{"compound": "Ti2MnRu3", "space_group": "P4/mmm", "method": "PET-OMat-S (machine-learned potential)", "shear modulus (Hill average) [GPa]": 91.10, "Young's modulus (Hill average) [GPa]": 236.0, "elastic constant C11 [GPa]": 319.2, "elastic constant C12 [GPa]": 135.7, "elastic constant C13 [GPa]": 124.5, "elastic constant C33 [GPa]": 319.8}
{"compound": "GeSiO4", "space_group": "Cmmm", "system": "on the lattice of SnSiO4", "method": "r2SCAN meta-GGA", "shear modulus (Hill average) [GPa]": 113.6, "Young's modulus (Hill average) [GPa]": 260.1, "Poisson's ratio (Hill average)": 0.144, "longitudinal speed of sound in a polycrystal [km/s]": 7.687, "transverse speed of sound in a polycrystal [km/s]": 4.955}
{"compound": "Ca3LuNP2", "space_group": "Immm", "method": "r2SCAN meta-GGA", "shear modulus (Hill average) [GPa]": 54.17, "Young's modulus (Hill average) [GPa]": 131.0, "Poisson's ratio (Hill average)": 0.209, "longitudinal speed of sound in a polycrystal [km/s]": 6.024, "transverse speed of sound in a polycrystal [km/s]": 3.653}
{"compound": "Li5SbO4", "space_group": "C2/m", "method": "MACE-MPA-0 (machine-learned potential)", "shear modulus (Hill average) [GPa]": 42.56, "Young's modulus (Hill average) [GPa]": 105.4, "Poisson's ratio (Hill average)": 0.238, "longitudinal speed of sound in a polycrystal [km/s]": 6.212, "transverse speed of sound in a polycrystal [km/s]": 3.643, "elastic Debye temperature [K]": 534.0}
{"compound": "BaPbHgO2Cl2", "space_group": "Cm", "system": "keeping the BaPbHgO2Br2 lattice", "method": "r2SCAN meta-GGA", "shear modulus (Hill average) [GPa]": 10.37, "Young's modulus (Hill average) [GPa]": 26.52, "Poisson's ratio (Hill average)": 0.278, "longitudinal speed of sound in a polycrystal [km/s]": 2.355, "transverse speed of sound in a polycrystal [km/s]": 1.306}
{"compound": "Pd4NiCoSn2", "space_group": "Pmmm", "method": "SevenNet-0 (machine-learned potential)", "shear modulus (Hill average) [GPa]": 40.48, "Young's modulus (Hill average) [GPa]": 111.9, "Poisson's ratio (Hill average)": 0.382, "longitudinal speed of sound in a polycrystal [km/s]": 4.496, "transverse speed of sound in a polycrystal [km/s]": 1.963, "elastic Debye temperature [K]": 265.1}
{"compound": "MnNi6Sn", "space_group": "P4/mmm", "method": "SevenNet-l3i5 (machine-learned potential)", "shear modulus (Hill average) [GPa]": 63.65, "Young's modulus (Hill average) [GPa]": 169.8, "elastic constant C11 [GPa]": 226.4, "elastic constant C12 [GPa]": 135.3, "elastic constant C13 [GPa]": 146.6, "elastic constant C33 [GPa]": 225.2}
{"compound": "FeNbO3", "space_group": "R-3c", "method": "PET-OMat-S (machine-learned potential)", "shear modulus (Hill average) [GPa]": 46.61, "Young's modulus (Hill average) [GPa]": 128.8, "elastic constant C11 [GPa]": 303.6, "elastic constant C12 [GPa]": 165.2, "elastic constant C13 [GPa]": 155.1, "elastic constant C33 [GPa]": 173.1}
{"compound": "Co2Pd5Cu", "space_group": "I4/mmm", "method": "MACE-MPA-0 (machine-learned potential)", "shear modulus (Hill average) [GPa]": 65.44, "Young's modulus (Hill average) [GPa]": 172.0, "elastic constant C11 [GPa]": 255.5, "elastic constant C12 [GPa]": 73.63, "elastic constant C13 [GPa]": 133.7, "elastic constant C33 [GPa]": 194.8}
{"compound": "LiVPtZn", "space_group": "F-43m", "system": "on the lattice of LiNbPtZn", "method": "DFT (PBEsol)", "shear modulus (Hill average) [GPa]": 55.73, "Young's modulus (Hill average) [GPa]": 141.7, "elastic constant C11 [GPa]": 139.2, "elastic constant C12 [GPa]": 85.01, "elastic constant C44 [GPa]": 89.95, "Poisson's ratio (Hill average)": 0.271}
{"compound": "Ru9Rh", "space_group": "P-6m2", "method": "SevenNet-0 (machine-learned potential)", "shear modulus (Hill average) [GPa]": 22.77, "Young's modulus (Hill average) [GPa]": 66.53, "elastic constant C11 [GPa]": 297.4, "elastic constant C12 [GPa]": 276.0, "elastic constant C13 [GPa]": 260.5, "elastic constant C33 [GPa]": 372.3}
{"compound": "PdPbS", "space_group": "Pca21", "method": "PET-OMat-S (machine-learned potential)", "shear modulus (Hill average) [GPa]": 21.15, "Young's modulus (Hill average) [GPa]": 58.22, "Poisson's ratio (Hill average)": 0.376, "longitudinal speed of sound in a polycrystal [km/s]": 3.445, "transverse speed of sound in a polycrystal [km/s]": 1.534, "elastic Debye temperature [K]": 185.9}